Calculated properties

Sr4In2PN (Amm2), uniaxially strained by -1% along [100]
functional: PBE
energy relative to the unstrained cell: 0.529 meV/atom
uniaxial stress, positive in tension: -0.525 GPa

CuIn3As2Se2 (P-4m2), uniaxially strained by +3% along [110], zero transverse strain
functional: PBEsol
energy relative to the unstrained cell: 5.055 meV/atom

LiNa2CuSe2 (P-6m2), +1% (0001) biaxial strain, out-of-plane dimension fixed
functional: SevenNet-l3i5 (machine-learned potential)
energy relative to the unstrained cell: 1.640 meV/atom
mean in-plane stress, positive in tension: 1.258 GPa

2H-molybdenum(IV) telluride, (0001) biaxial strain, ε = +1.5%
functional: rev-vdW-DF2
energy relative to the unstrained cell: 4.995 meV/atom
mean in-plane stress, positive in tension: 2.141 GPa

beta-tridymite silicon(IV) oxide, +1.5% shear, axes [1-100] and [11-20]
functional: BKS (force field)
energy relative to the unstrained cell: 0.605 meV/atom
shear stress: 0.764 GPa

Bi3SbTe6 (R3m), -1% biaxial strain in the (001) plane
functional: PET-OMat-S+D3(BJ) (machine-learned potential)
energy relative to the unstrained cell: 1.006 meV/atom
mean in-plane stress, positive in tension: -0.481 GPa

ordered Mg0.5Zn0.5Te (P3m1), (11-20) biaxial strain, ε = +1.5%
functional: LAK
energy relative to the unstrained cell: 3.854 meV/atom
mean in-plane stress, positive in tension: 1.141 GPa

MoW3S8 (R3m), -1.5% biaxial strain in the (0001) plane
functional: SevenNet-l3i5+D3(BJ) (machine-learned potential)
energy relative to the unstrained cell: 7.142 meV/atom
mean in-plane stress, positive in tension: -4.548 GPa

BaFe2S4 (I4/m), uniaxially strained by -0.5% along [001]
functional: LDA
energy relative to the unstrained cell: 0.338 meV/atom
uniaxial stress, positive in tension: -1.006 GPa

B8 baria, (0001) biaxial strain, ε = -1%
functional: PBE+SOC
energy relative to the unstrained cell: 2.139 meV/atom
mean in-plane stress, positive in tension: -1.669 GPa

MgAgCu (Imma), uniaxially strained by +2% along [010]
functional: EAM (force field)
energy relative to the unstrained cell: 1.536 meV/atom
uniaxial stress, positive in tension: 1.387 GPa

vanadium(IV) sulfide (P-3m1), +3.6% (0001) biaxial strain, out-of-plane dimension fixed
functional: LDA
remark: doubtful: it includes the strain energy of another functional's geometry
energy relative to the unstrained cell: 47.28 meV/atom

ScInAlN3 (Cm), (001) biaxial strain, ε = -1.2%
functional: PET-OMAD-S (machine-learned potential)
energy relative to the unstrained cell: 2.839 meV/atom
mean in-plane stress, positive in tension: -2.966 GPa

zinc telluride (F-43m), uniaxially strained by -1.5% along [110]
functional: PBE
energy relative to the unstrained cell: 1.358 meV/atom
uniaxial stress, positive in tension: -0.921 GPa

bismuth tellurium chloride (P63mc), (0001) biaxial strain, ε = +3%
functional: PET-OMat-S+D3(BJ) (machine-learned potential)
energy relative to the unstrained cell: 9.525 meV/atom
mean in-plane stress, positive in tension: 1.447 GPa

ordered HgS0.5Se0.5 (P3m1), (0001) biaxial strain, ε = +1.2%
functional: Stillinger-Weber (force field)
energy relative to the unstrained cell: 2.397 meV/atom
mean in-plane stress, positive in tension: 1.174 GPa

RuNiGe2 (P4/mmm), (001) biaxial strain, ε = +3%
functional: SevenNet-0 (machine-learned potential)
energy relative to the unstrained cell: 5.362 meV/atom
mean in-plane stress, positive in tension: 1.764 GPa

Nb2WMo2 (C2/m), uniaxially strained by +1.2% along [010]
functional: PET-MAD-S 1.6 (machine-learned potential)
energy relative to the unstrained cell: 1.361 meV/atom
uniaxial stress, positive in tension: 2.194 GPa

ordered Ba0.5Sr0.5ZrO3 (Pmm2), uniaxially strained by -1.5% along [010], zero transverse strain
functional: MACE-MPA-0 (machine-learned potential)
energy relative to the unstrained cell: 3.161 meV/atom
uniaxial stress, positive in tension: -4.543 GPa

Hf3Zr2TiN6 (Cm), uniaxially strained by +0.5% along [100]
functional: MACE-MPA-0 (machine-learned potential)
energy relative to the unstrained cell: 0.333 meV/atom
uniaxial stress, positive in tension: 1.832 GPa

NaCuSe (P4/nmm), uniaxially strained by -1% along [110]
functional: PBEsol
energy relative to the unstrained cell: 0.288 meV/atom
uniaxial stress, positive in tension: -0.448 GPa

LiGaAsCl (I212121), (010) biaxial strain, ε = +2%
functional: PET-MAD-S 1.6+D3(BJ) (machine-learned potential)
energy relative to the unstrained cell: 2.635 meV/atom
mean in-plane stress, positive in tension: 0.918 GPa

niobium(IV) selenide, freestanding sheet, uniaxially strained by +2% along a shortest lattice vector
functional: PET-OMAD-S (machine-learned potential)
energy relative to the unstrained cell: 2.338 meV/atom
uniaxial stress, positive in tension: 1.087 N/m

sinoite (disilicon dinitride oxide), (001) biaxial strain, ε = +3%
functional: PBE+D3(BJ)
energy relative to the unstrained cell: 17.46 meV/atom
mean in-plane stress, positive in tension: 8.046 GPa

CdZn2S3 (P3m1), +0.8% biaxial strain in the (0001) plane
functional: Stillinger-Weber (force field)
energy relative to the unstrained cell: 1.263 meV/atom
mean in-plane stress, positive in tension: 1.198 GPa

SiGeN2O (Cc), uniaxially strained by +2% along [100], zero transverse strain
functional: PBE
energy relative to the unstrained cell: 3.493 meV/atom
uniaxial stress, positive in tension: 4.501 GPa

ordered W0.25Mo0.75Se0.5Te1.5 (P-6m2), +3.38% shear, axes [11-20] and [1-100]
functional: rev-vdW-DF2
energy relative to the unstrained cell: 4.645 meV/atom
shear stress: 1.823 GPa

PbSnSTe (R3m), (0001) biaxial strain, ε = +1.2%
functional: PBEsol
energy relative to the unstrained cell: 1.777 meV/atom
mean in-plane stress, positive in tension: 0.862 GPa

lithium metatantalate (Cmcm), (100) biaxial strain, ε = -3%
functional: optB88-vdW
energy relative to the unstrained cell: 17.50 meV/atom
mean in-plane stress, positive in tension: -7.038 GPa

CaPbHfTiO6 (I-4), +2% biaxial strain in the (110) plane
functional: PET-MAD-S 1.6+D3(BJ) (machine-learned potential)
energy relative to the unstrained cell: 8.519 meV/atom
mean in-plane stress, positive in tension: 5.108 GPa

Hf2TiGeO8 (P2), uniaxially strained by +0.75% along [001]
functional: PBEsol
energy relative to the unstrained cell: 0.207 meV/atom
uniaxial stress, positive in tension: 0.817 GPa

ordered HgS0.5Te0.5 (P3m1), (0001) biaxial strain, ε = -1%
functional: LDA
energy relative to the unstrained cell: 1.533 meV/atom
mean in-plane stress, positive in tension: -0.829 GPa